Calculated properties

Formula; Symmetry; Theory; Volume [Å³/atom]
MnCrF7; C2221; r2SCAN+U+rVV10; 10.9